Fe5Ni, (010) surface slab, ~15 Å thick ({110} of the parent cubic lattice), outermost Fe replaced by Cr / HSE06 / calculated band gap: 0.00 eV
AgCaSb (Pnma, No. 62), (010) face, 6.8 Å thin film / HSE12 / calculated band gap: 1.05 eV
Ba2AgAu4Sb3 (P-4m2) / r2SCAN / calculated band gap: 0.00 eV
In3LaSc2 (P4/mmm, No. 123), (101) face, 10.3 Å thin film / LDA (VWN) / calculated band gap: 0.00 eV
MnRh4Ti5 (P4/mmm, No. 123), (110) face, 4.2 Å thin film / r2SCAN / calculated band gap: 0.00 eV
CNTa2 (P-6m2, No. 187), (11-20) face, 8.9 Å thin film / r2SCAN / calculated band gap: 0.00 eV
Ga4PtY (Cmcm, No. 63) / r2SCAN / calculated band gap: 0.00 eV
Sr3YZn4 (P4/mmm, No. 123), (110) face, 5.3 Å thin film / HISS / calculated band gap: 0.00 eV